First-principles data

Formula  Case  Method  Work function [eV]
CuZn2I6  2D form  DFT (PBE)  5.56
IrO2  2D form  r2SCAN meta-GGA  6.67